Calculated properties

optB88-vdW gives an iron atom occupying a germanium lattice site (Fe_{Ge}) in rutile GeO2 (1/8 substitution) a net spin moment of the cell of 1.999 μB and a largest spin moment on one atom of 1.571 μB.